DFT results

With r²SCAN, we obtain for tetragonal Ta4N5 [I4/m, #87] (under uniaxial strain of -4.5% in the [100] direction, other dimensions fixed) (remark: doubtful) a strain energy Es of 48.72 meV/atom.

With PET-OMAD-S (machine-learned potential), we obtain for orthorhombic Y4Pt3Ga [Pmm2, #25] (+1% biaxial strain parallel to (001)) a strain energy Es of 1.470 meV/atom and a half-trace of the in-plane stress tensor (compression negative) of 1.057 GPa.

With HSE06+D3, we obtain for orthorhombic AuAsS [Pca2_1, #29] ((001)-plane biaxial strain: +3%, cell clamped out of plane) (remark: doubtful: two programs disagree under rev-vdW-DF2) a strain energy Es of 13.04 meV/atom.

Calculations on body-centered cubic vanadium metal ((111)-plane biaxial strain: +2%, cell clamped out of plane) with MACE-MPA-0 (machine-learned potential) yield a strain energy Es of 11.30 meV/atom and a half-trace of the in-plane stress tensor (compression negative) of 6.429 GPa.

Calculations on orthorhombic Sr2CaMgCl8 [Cmmm, #65] (+2% biaxial strain parallel to (100)) with r²SCAN yield a strain energy Es of 4.428 meV/atom and a half-trace of the in-plane stress tensor (compression negative) of 1.331 GPa.

Calculations on orthorhombic LaScO2Se [Cmcm, #63] (uniaxially strained by +2.4% along [100]) with GGA-PBEsol yield a strain energy Es of 4.258 meV/atom and a σ (uniaxial, tension positive) of 3.342 GPa.

Calculations on CaAgSb [Pnma] (+1.5% biaxial strain in the (001) plane, other dimensions held) with r2SCAN+D4+SOC yield a strain energy Es of 4.330 meV/atom and a half-trace of the in-plane stress tensor (compression negative) of 1.806 GPa.

With r²SCAN, we obtain for orthorhombic WIrO4 [Cmmm, #65] (+1% biaxial strain parallel to (100)) (remark: doubtful) a strain energy Es of 3.876 meV/atom.

With GGA-PBEsol, we obtain for Pb3Mg2Se5 [R-3m] (-1% biaxial strain in the (11-20) plane) a strain energy Es of 1.652 meV/atom and a half-trace of the in-plane stress tensor (compression negative) of -1.031 GPa.

With r²SCAN, we obtain for orthorhombic ordered PbMg3Se2Te1.5S0.5 [Fmm2, #42] (-1% biaxial strain parallel to (001)) a strain energy Es of 0.669 meV/atom and a half-trace of the in-plane stress tensor (compression negative) of -0.338 GPa.

Calculations on orthorhombic Ca2Ga2O5 [Ima2, #46] (+1% biaxial strain parallel to (001)) with GGA-PBEsol yield a strain energy Es of 1.874 meV/atom and a half-trace of the in-plane stress tensor (compression negative) of 2.713 GPa.

Calculations on SiCl3 [R-3] (-2.4% biaxial strain in the (0001) plane) with PET-MAD-S 1.6+D3(BJ) (machine-learned potential) yield a strain energy Es of 2.313 meV/atom and a half-trace of the in-plane stress tensor (compression negative) of -0.601 GPa.

Calculations on orthorhombic Hf3GeN [Cmcm, #63] (-1.6% biaxial strain parallel to (100)) with PET-MAD-S 1.6 (machine-learned potential) yield a strain energy Es of 8.691 meV/atom and a half-trace of the in-plane stress tensor (compression negative) of -5.554 GPa.

With GGA-PBEsol, we obtain for rhombohedral tetrapotassium cadmium hexachloride (K4CdCl6) [R-3c, #167] ((0001)-plane biaxial strain: +3%, cell clamped out of plane) a strain energy Es of 5.173 meV/atom and a half-trace of the in-plane stress tensor (compression negative) of 1.058 GPa.

Calculations on orthorhombic In6TaVO8 [Pmm2, #25] (+1.6% biaxial strain parallel to (001)) with GGA-PBEsol yield a strain energy Es of 1.503 meV/atom and a half-trace of the in-plane stress tensor (compression negative) of 0.855 GPa.

Calculations on trigonal CV2 [P-3m1, #164] (-2% biaxial strain parallel to (11-20)) with GFN1-xTB (tight binding) yield a strain energy Es of 2.839 meV/atom and a half-trace of the in-plane stress tensor (compression negative) of -5.101 GPa.